Computed values

amorphous InGaZnO4 of low density (5.53 g/cm³), O atom (neighbours Zn at 1.98 Å (which has 3 O), Zn at 2.04 Å (4 O), In at 2.13 Å (6 O), In at 2.14 Å (5 O); 2.67 Å from the defect) at an O vacancy holding one H (charge +1; as H on metal; the missing O was bonded to 2 In, 1 Ga and 1 Zn; nearest metals Ga at 1.7 Å, Zn at 2.0 Å, In at 2.6 Å, In at 2.9 Å and Ga at 3.2 Å); r2SCAN (remark: not checked against measurements; a learned potential made the glass; without the cell's charged background, about 0.2 eV higher per unit of positive charge; with the core hole its sign may differ); initial-state oxygen 1s core-electron binding energy minus its mean value in the film without defects: 0.39 eV; ΔEB(O 1s, initial state) with respect to the same site in the defect-free cell: 0.38 eV
amorphous oxide with a metal composition of In:Ga:Zn = 1:3:2, O atom (bonded to 2 Ga and 1 Zn; 2.71 Å from the defect) at an O vacancy holding two H (charge +2; as one H on metal and a hydroxyl; the missing O was bonded to 2 Ga and 1 Zn; nearest metals Ga at 1.7 Å, Zn at 1.9 Å, Ga at 2.5 Å, Ga at 3.1 Å and In at 3.5 Å); r2SCAN (remark: not checked against measurements; a learned potential made the glass; without the cell's charged background, about 0.2 eV higher per unit of positive charge; with the core hole its sign may differ); initial-state oxygen 1s core-electron binding energy minus its mean value in the film without defects: -0.09 eV; ΔEB(O 1s, initial state) with respect to the same site in the defect-free cell: -0.22 eV
amorphous Ga2O3, O atom (bonded to 3 Ga; 3.16 Å from the defect) at an O vacancy (charge 0; the missing O was bonded to 2 Ga; nearest metals Ga at 1.3 Å, Ga at 1.6 Å, Ga at 3.0 Å, Ga at 3.5 Å and Ga at 3.7 Å); r2SCAN (remark: not checked against measurements; a learned potential made the glass; includes a lasting rearrangement of the glass; with the core hole its sign may differ); initial-state oxygen 1s core-electron binding energy minus its mean value in the film without defects: -0.07 eV; ΔEB(O 1s, initial state) with respect to the same site in the defect-free cell: -0.12 eV
amorphous oxide with a metal composition of In:Ga:Zn = 2:2:1, O atom (bonded to 1 In, 1 Ga and 2 Zn; 2.88 Å from the defect) at interstitial H (charge -1; as H on metal; nearest metals Ga at 1.8 Å, Zn at 1.9 Å, In at 2.0 Å, Ga at 3.3 Å and Zn at 3.7 Å); r2SCAN (remark: not checked against measurements; a learned potential made the glass; usually not the lowest form at this charge; without the cell's charged background, about 0.2 eV higher per unit of positive charge; with the core hole its sign may differ); initial-state oxygen 1s core-electron binding energy minus its mean value in the film without defects: 0.05 eV; ΔEB(O 1s, initial state) with respect to the same site in the defect-free cell: 0.06 eV
amorphous In-Ga-Zn oxide (In:Ga:Zn = 1:1:4), O atom (bonded to 1 In, 1 Ga and 2 Zn; 3.66 Å from the defect) at interstitial H (charge -1; as a hydroxyl; nearest metals Zn at 2.4 Å, Zn at 2.5 Å, Ga at 2.5 Å, Ga at 2.8 Å and In at 3.2 Å); r2SCAN (remark: not checked against measurements; a learned potential made the glass; it may ionize in a larger cell; metals trap two of the electrons, and in HSE06 such forms are almost never as stable as charge +1; includes a lasting rearrangement of the glass; without the cell's charged background, about 0.2 eV higher per unit of positive charge; with the core hole its sign may differ); initial-state oxygen 1s core-electron binding energy minus its mean value in the film without defects: 0.06 eV; ΔEB(O 1s, initial state) with respect to the same site in the defect-free cell: -0.04 eV
amorphous In2O3 (a-In2O3), O atom (bonded to 3 In; 3.47 Å from the defect) at interstitial H (charge -1; as a hydroxyl; nearest metals In at 2.6 Å, In at 2.7 Å, In at 2.8 Å, In at 2.9 Å and In at 2.9 Å); r2SCAN (remark: not checked against measurements; a learned potential made the glass; it may ionize in a larger cell; metals trap two of the electrons, and in HSE06 such forms are almost never as stable as charge +1; includes a lasting rearrangement of the glass; without the cell's charged background, about 0.2 eV higher per unit of positive charge; with the core hole its sign may differ); initial-state oxygen 1s core-electron binding energy minus its mean value in the film without defects: -0.21 eV; ΔEB(O 1s, initial state) with respect to the same site in the defect-free cell: 0.01 eV
amorphous In-Ga-Zn oxide (In:Ga:Zn = 2:3:1), O atom (bonded to 2 Ga and 1 Zn; 2.94 Å from the defect) at interstitial H (charge -1; as a hydroxyl; nearest metals Ga at 2.3 Å, Ga at 2.4 Å, Ga at 2.5 Å, In at 2.5 Å and In at 2.8 Å); r2SCAN (remark: not checked against measurements; a learned potential made the glass; it may ionize in a larger cell; metals trap two of the electrons, and in HSE06 such forms are almost never as stable as charge +1; without the cell's charged background, about 0.2 eV higher per unit of positive charge; with the core hole its sign may differ); initial-state oxygen 1s core-electron binding energy minus its mean value in the film without defects: -1.18 eV; ΔEB(O 1s, initial state) with respect to the same site in the defect-free cell: -0.63 eV
amorphous gallium zinc oxide with an atomic Ga:Zn ratio of 1:2, O atom (bonded to 1 Ga and 3 Zn; 3.41 Å from the defect) at an O vacancy (charge 0; the missing O was bonded to 1 Ga and 2 Zn; nearest metals Zn at 1.4 Å, Ga at 1.5 Å, Zn at 2.2 Å, Ga at 3.2 Å and Ga at 3.5 Å); r2SCAN (remark: not checked against measurements; a learned potential made the glass; with the core hole its sign may differ); initial-state oxygen 1s core-electron binding energy minus its mean value in the film without defects: 0.01 eV; ΔEB(O 1s, initial state) with respect to the same site in the defect-free cell: -0.16 eV
amorphous oxide with a metal composition of In:Ga:Zn = 3:2:1, O atom (bonded to 1 In, 2 Ga and 1 Zn; 2.84 Å from the defect) at an O vacancy holding two H (charge +2; as one H on metal and a hydroxyl; the missing O was bonded to 2 In, 1 Ga and 1 Zn; nearest metals Ga at 1.9 Å, Zn at 2.4 Å, In at 2.7 Å, In at 3.0 Å and In at 3.7 Å); r2SCAN (remark: not checked against measurements; a learned potential made the glass; without the cell's charged background, about 0.2 eV higher per unit of positive charge; with the core hole its sign may differ); initial-state oxygen 1s core-electron binding energy minus its mean value in the film without defects: 1.50 eV; ΔEB(O 1s, initial state) with respect to the same site in the defect-free cell: 0.38 eV
amorphous indium gallium oxide with an atomic In:Ga ratio of 1:1, O atom (bonded to 4 In; 2.80 Å from the defect) at an O vacancy holding two H (charge 0; as two H on metals; the missing O was bonded to 2 In and 1 Ga; nearest metals Ga at 1.9 Å, In at 2.1 Å, In at 2.2 Å, Ga at 3.6 Å and In at 3.7 Å); r2SCAN (remark: not checked against measurements; a learned potential made the glass; with the core hole its sign may differ); initial-state oxygen 1s core-electron binding energy minus its mean value in the film without defects: -0.23 eV; ΔEB(O 1s, initial state) with respect to the same site in the defect-free cell: 0.16 eV
amorphous Ga-Zn oxide (Ga:Zn = 1:1), O atom (bonded to 3 Ga; 3.54 Å from the defect) at interstitial H (charge -1; as a hydroxyl; nearest metals Ga at 2.4 Å, Zn at 2.4 Å, Ga at 2.7 Å, Ga at 2.8 Å and Ga at 2.8 Å); r2SCAN (remark: not checked against measurements; a learned potential made the glass; metals trap two of the electrons, and in HSE06 such forms are almost never as stable as charge +1; includes a lasting rearrangement of the glass; without the cell's charged background, about 0.2 eV higher per unit of positive charge; with the core hole its sign may differ); initial-state oxygen 1s core-electron binding energy minus its mean value in the film without defects: -0.17 eV; ΔEB(O 1s, initial state) with respect to the same site in the defect-free cell: 0.10 eV
amorphous oxide with a metal composition of In:Ga:Zn = 3:1:2, O atom (bonded to 1 In, 1 Ga and 2 Zn; 3.13 Å from the defect) at an O vacancy holding one H (charge +1; as H on metal; the missing O was bonded to 2 In and 2 Zn; nearest metals Zn at 1.9 Å, In at 2.1 Å, In at 2.9 Å, Zn at 3.1 Å and Ga at 3.1 Å); r2SCAN (remark: not checked against measurements; a learned potential made the glass; without the cell's charged background, about 0.2 eV higher per unit of positive charge; with the core hole its sign may differ); initial-state oxygen 1s core-electron binding energy minus its mean value in the film without defects: 0.42 eV; ΔEB(O 1s, initial state) with respect to the same site in the defect-free cell: 0.32 eV
amorphous oxide with a metal composition of In:Ga:Zn = 1:1:2, O atom (bonded to 1 In and 3 Zn; 2.71 Å from the defect) at interstitial H (charge -1; as a hydroxyl; nearest metals Zn at 2.5 Å, Zn at 2.5 Å, Zn at 2.6 Å, Ga at 2.7 Å and In at 2.8 Å); r2SCAN (remark: not checked against measurements; a learned potential made the glass; metals trap two of the electrons, and in HSE06 such forms are almost never as stable as charge +1; includes a lasting rearrangement of the glass; without the cell's charged background, about 0.2 eV higher per unit of positive charge; with the core hole its sign may differ); initial-state oxygen 1s core-electron binding energy minus its mean value in the film without defects: -0.64 eV; ΔEB(O 1s, initial state) with respect to the same site in the defect-free cell: -0.27 eV
amorphous indium zinc oxide with an atomic In:Zn ratio of 5:1, O atom (bonded to 3 In and 1 Zn; 2.63 Å from the defect) at an O vacancy holding two H (charge 0; as two H on metals; the missing O was bonded to 4 In and 1 Zn; nearest metals Zn at 1.7 Å, In at 2.4 Å, In at 2.6 Å, In at 2.7 Å and In at 2.7 Å); r2SCAN (remark: not checked against measurements; a learned potential made the glass; with the core hole its sign may differ); initial-state oxygen 1s core-electron binding energy minus its mean value in the film without defects: 0.65 eV; ΔEB(O 1s, initial state) with respect to the same site in the defect-free cell: 0.29 eV
amorphous oxide with a metal composition of In:Ga:Zn = 4:1:1, O atom (bonded to 4 In; 2.65 Å from the defect) at an O vacancy holding one H (charge -1; as H on metal; the missing O was bonded to 2 In and 1 Ga; nearest metals In at 1.7 Å, In at 1.8 Å, In at 2.1 Å, In at 3.0 Å and In at 3.6 Å); r2SCAN (remark: not checked against measurements; a learned potential made the glass; it may ionize in a larger cell; metals trap two of the electrons, and in HSE06 such forms are almost never as stable as charge +1; without the cell's charged background, about 0.2 eV higher per unit of positive charge; with the core hole its sign may differ); initial-state oxygen 1s core-electron binding energy minus its mean value in the film without defects: 0.26 eV; ΔEB(O 1s, initial state) with respect to the same site in the defect-free cell: 0.07 eV
amorphous oxide with a metal composition of In:Ga:Zn = 1:4:1, O atom (of a hydroxyl; neighbours Ga at 1.97 Å (which has 5 O), Ga at 2.03 Å (5 O); H at 0.976 Å; 0.98 Å from the defect) at interstitial H (charge +1; as a hydroxyl; nearest metals Ga at 2.5 Å, Ga at 2.5 Å, Ga at 2.7 Å, Ga at 2.7 Å and Ga at 2.8 Å); r2SCAN (remark: not checked against measurements; a learned potential made the glass; without the cell's charged background, about 0.2 eV higher per unit of positive charge; with the core hole its sign may differ); initial-state oxygen 1s core-electron binding energy minus its mean value in the film without defects: 0.95 eV; ΔEB(O 1s, initial state) with respect to the same site in the defect-free cell: 1.72 eV